First-principles data

formula; system; theory; remark; result
gas-phase reaction Hf(CH3O)(MeCp)2(CH3) + cyclo[OSiH2OSiH2] → Hf(OSiH2OSiH2(cyclo[C(CH3)CHCHCHCH]))(CH3O)(MeCp)(CH3); "second reactant: a molecular model of a siloxane ring of two Si; surface modeled: silica"; ωB97X-D3(BJ); -; "reacting Hf-C bond length in reactant 1 2.50 Å; BO_Mayer(Hf–C) of the reacting bond in reactant 1 1.63; Hirshfeld charge of Hf in the first reactant 0.56 e; bond distance d(Si–O) (reactant 2, reacting bond) 1.68 Å; Mayer bond order of the reacting Si-O bond in the second reactant 1.06; Si Hirshfeld charge (reaction site, second reactant) 0.5 e"
reactant complex of the gas-phase reaction Hf(CH3O)(MeCp)2(CH3) + B(OH)(OSiH3)2 → Hf(OB(OSiH3)2)(CH3O)(MeCp)2 + CH4; "singlet; second reactant: a molecular model of boron's hydroxyl; surface modeled: silica"; ωB97X-D3(BJ); -; "Hf–C distance (bond broken in the reaction) 2.29 Å; Mayer bond order of the reaction's scissile Hf–C bond 1.04; H–O distance (bond broken in the reaction) 0.96 Å; Mayer bond order of the reaction's scissile H–O bond 0.88; Hf–O separation for the bond created by the reaction 2.23 Å; Hf-O MBO (bond formed on reaction) 0.38"
the reactant complex of the gas-phase reaction HfCp2Cl2 + SiH(OSiH3)3 → HfHCpCl2 + Si(OSiH3)3(cyclo[CHCHCHCHCH]); "singlet; second reactant: a molecular model of a hydride; surface modeled: silica"; ωB97X-D3(BJ); -; "Hf–C distance (bond broken in the reaction) 2.48 Å; Mayer bond order of the reaction's scissile Hf–C bond 1.86; Si–H distance (bond broken in the reaction) 1.47 Å; Mayer bond order of the reaction's scissile Si–H bond 0.95; Hf–H separation for the bond created by the reaction 3.75 Å; Hf-H MBO (bond formed on reaction) 0.00"
gaseous Hf(iPr)(NMe2)3⁻; doublet, anion of: tris(dimethylamido)(isopropyl)hafnium; ωB97X-D3(BJ); the ion is at best metastable; "central atom–ligand distance d(Hf–C) 2.302 Å; central atom–ligand distance d(Hf–N) 2.112 Å; smallest angle between Hf–C and Hf–N bonds at the same Hf atom 95 °; widest C–Hf–N angle 121 °; smallest angle between two Hf–N bonds at the same Hf atom 97 °; largest nitrogen–hafnium–nitrogen bond angle 145 °"